Formula; Space group; Method; Result
Na2VSiO5; P4/nmm; r2SCAN meta-GGA; formation energy -2.62 eV/atom
La8Te3I8; R-3m; r2SCAN meta-GGA; computed band gap E_g 0.00 eV